Measurements on SrO2 (I4/mmm) find a formation enthalpy of -633.4 kJ/mol (298 K). LDA predicts that SrO2 (Immm) has a formation enthalpy of -2.27 eV atom⁻¹.